Calculated properties

formula, space group, system, functional, remark, highest Γ-point phonon frequency [cm⁻¹]
Ta3TiSi2, Fmm2, (001)-plane biaxial strain: +0.5%, PBEsol, without LO-TO splitting, 436
γ-MoC, P-6m2, -, HSE03, without LO-TO splitting, 623
Pt7Hf, Fm-3m, -, GFN1-xTB (tight binding), without LO-TO splitting, 147
Sr2OI2, Ibam, (100)-plane biaxial strain: -1%, r2SCAN+D4, without LO-TO splitting, 460
NiPtMo2, Pmm2, -, SevenNet-0 (machine-learned potential), without LO-TO splitting, 201
Nb2NaRbO6, Pm, -, PBEsol, doubtful: it relaxed to a cell whose proportions differ from the given one's by over 8%; without LO-TO splitting, 816
Cd3PbTeSSe2, Cm, in the unit cell of PbZn3TeSSe2, r2SCAN, without LO-TO splitting, 305
CdAg2SiSSe3, Cm, (001)-plane biaxial strain: -1%, PBEsol, without LO-TO splitting, 466
Al, Cmcm, -, PBEsol, without LO-TO splitting, 343
SnGe3Si6, Imm2, -, LDA, without LO-TO splitting, 483
Al2TaC3, P-3m1, -, PBEsol, without LO-TO splitting, 670
Ti2SSeTe2, P3m1, (0001)-plane biaxial strain: -1.2%, rVV10, without LO-TO splitting, 330